{"compound": "HfSiC2", "space_group": "P63mc, #186", "method": "r²SCAN", "hole mass (harmonic mean over directions) [m_e]": 0.469, "shear modulus (Hill average) [GPa]": 64.65, "Young's modulus (Hill average) [GPa]": 172.4, "elastic constant C11 [GPa]": 295.8, "elastic constant C12 [GPa]": 95.82}
{"compound": "Ca5As3H", "space_group": "P63/mcm, #193", "system": "+2% biaxial strain in the (0001) plane", "method": "PBE", "hole mass (harmonic mean over directions) [m_e]": 0.210, "energy relative to the unstrained cell [meV/atom]": 7.203, "mean in-plane stress, positive in tension [GPa]": 2.468}
{"compound": "Na6S5O", "space_group": "P31m, #157", "method": "PBEsol", "remark": "doubtful", "hole mass (harmonic mean over directions) [m_e]": 2.189}
{"compound": "Ba3SrNb2O9", "space_group": "P63/mmc, #194", "method": "WC", "hole mass (harmonic mean over directions) [m_e]": 2.401}
{"compound": "WMoS2Se2", "space_group": "P3m1, #156", "system": "at 2 GPa", "method": "GFN1-xTB (tight binding)", "hole mass (harmonic mean over directions) [m_e]": 0.595}
{"compound": "Ag2In2SeS3", "space_group": "C2, #5", "method": "r²SCAN", "hole mass (harmonic mean over directions) [m_e]": 0.309, "shear modulus (Hill average) [GPa]": 14.53, "Young's modulus (Hill average) [GPa]": 40.11, "Poisson's ratio (Hill average)": 0.381, "longitudinal speed of sound in a polycrystal [km/s]": 3.859}
{"compound": "ordered In0.75Sc0.25N", "space_group": "P3m1, #156", "method": "r²SCAN", "hole mass (harmonic mean over directions) [m_e]": 0.377, "shear modulus (Hill average) [GPa]": 54.10, "Young's modulus (Hill average) [GPa]": 144.1, "elastic constant C11 [GPa]": 227.4, "elastic constant C12 [GPa]": 116.8}
{"compound": "Sr2ZrSnO6", "space_group": "I4/m, #87", "system": "on the lattice of Ba2ZrSnO6", "method": "PBE", "remark": "doubtful", "hole mass (harmonic mean over directions) [m_e]": 2.199}
{"compound": "Ag2MgGeS4", "space_group": "I-4, #82", "method": "PBE+D3(BJ)", "hole mass (harmonic mean over directions) [m_e]": 0.610}
{"compound": "Al2B3N4P", "space_group": "Imm2, #44", "system": "+3.38% shear strain between [001] and [100]", "method": "revTPSS", "remark": "doubtful", "hole mass (harmonic mean over directions) [m_e]": 0.404}
{"compound": "ordered Sn0.5Si0.5O2", "space_group": "P21, #4", "method": "PBEsol", "remark": "doubtful", "hole mass (harmonic mean over directions) [m_e]": 4.455}
{"compound": "RbLuS2", "space_group": "R-3m", "system": "on the lattice of CsLuS2", "method": "r²SCAN", "hole mass (harmonic mean over directions) [m_e]": 0.561}
{"compound": "SiO2", "space_group": "Fd-3m", "system": "+3.6% uniaxial strain along [001]", "method": "GLLB-SC", "remark": "doubtful", "hole mass (harmonic mean over directions) [m_e]": 1.706}
{"compound": "KCuTiN2", "space_group": "P-4m2, #115", "method": "LDA", "hole mass (harmonic mean over directions) [m_e]": 1.410}
{"compound": "Zn2SnGeO6", "space_group": "R3, #146", "method": "r²SCAN", "remark": "doubtful", "hole mass (harmonic mean over directions) [m_e]": 2.502}
{"compound": "Ta3SbO10", "space_group": "Pm, #6", "system": "+2.25% uniaxial strain along [010], other dimensions held", "method": "PBE", "remark": "doubtful", "hole mass (harmonic mean over directions) [m_e]": 2.264}
{"compound": "KBiTi2O6", "space_group": "Pmm2", "method": "PBE", "remark": "doubtful", "hole mass (harmonic mean over directions) [m_e]": 1.430}
{"compound": "ZnSiN2", "space_group": "R3m, #160", "method": "r²SCAN", "hole mass (harmonic mean over directions) [m_e]": 0.626}
{"compound": "GaAlCO", "space_group": "P63mc, #186", "method": "PBE", "hole mass (harmonic mean over directions) [m_e]": 0.510}
{"compound": "Rb4GeS4", "space_group": "P-43m, #215", "system": "-4.5% biaxial strain in the (001) plane", "method": "PBEsol", "remark": "doubtful", "hole mass (harmonic mean over directions) [m_e]": 5.385}
{"compound": "Al5BP6", "space_group": "P3m1, #156", "method": "PBEsol", "hole mass (harmonic mean over directions) [m_e]": 0.401}
{"compound": "HfSnO4", "space_group": "P-4m2, #115", "method": "SCAN", "hole mass (harmonic mean over directions) [m_e]": 1.732}
{"compound": "Ge2SbGaS5", "space_group": "P3m1, #156", "method": "r2SCAN+rVV10", "remark": "doubtful: the gap is so narrow that the bands may be inverted", "hole mass (harmonic mean over directions) [m_e]": 0.468}
{"compound": "Ga4Al2P3As3", "space_group": "Cm, #8", "system": "+3% uniaxial strain along [010], other dimensions held", "method": "PBEsol", "hole mass (harmonic mean over directions) [m_e]": 0.174}
{"compound": "Hf2ZrGeO8", "space_group": "P2/m, #10", "system": "-0.5% biaxial strain in the (001) plane", "method": "PBEsol", "hole mass (harmonic mean over directions) [m_e]": 1.890, "energy relative to the unstrained cell [meV/atom]": 0.619, "mean in-plane stress, positive in tension [GPa]": -1.497}
{"compound": "HfPtS4", "space_group": "P2/m, #10", "system": "+3% uniaxial strain along [100]", "method": "optB88-vdW", "hole mass (harmonic mean over directions) [m_e]": 0.626}
{"compound": "Pb2TiSnO6", "space_group": "Fm-3m, #225", "method": "LDA (VWN)", "hole mass (harmonic mean over directions) [m_e]": 0.527}
{"compound": "Li2VNbO6", "space_group": "P4/m, #83", "method": "r²SCAN", "hole mass (harmonic mean over directions) [m_e]": 1.786}
{"compound": "monoclinic AlNbO4", "space_group": "C2/m", "system": "-1% uniaxial strain along [001]", "method": "PBE", "remark": "doubtful", "hole mass (harmonic mean over directions) [m_e]": 2.992}
{"compound": "Pb2AlTaO6", "space_group": "P4/mmm, #123", "method": "PBE", "hole mass (harmonic mean over directions) [m_e]": 0.504, "shear modulus (Hill average) [GPa]": 102.0, "Young's modulus (Hill average) [GPa]": 256.0, "elastic constant C11 [GPa]": 326.5, "elastic constant C12 [GPa]": 106.0}
{"compound": "Tl2As2SnS6", "space_group": "P-3, #147", "system": "+1.5% uniaxial strain along [0001], other dimensions held", "method": "PBE", "hole mass (harmonic mean over directions) [m_e]": 1.333, "energy relative to the unstrained cell [meV/atom]": 0.280, "uniaxial stress, positive in tension [GPa]": 0.279}
{"compound": "3C-SiC", "space_group": "F-43m, #216", "system": "+3% biaxial strain in the (111) plane, other dimensions held", "experiment": "unstrained SiC (3C, F-43m): hole mass = 0.45 m_e", "method": "GFN1-xTB (tight binding)", "hole mass (harmonic mean over directions) [m_e]": 0.749, "energy relative to the unstrained cell [meV/atom]": 31.15, "mean in-plane stress, positive in tension [GPa]": 13.83}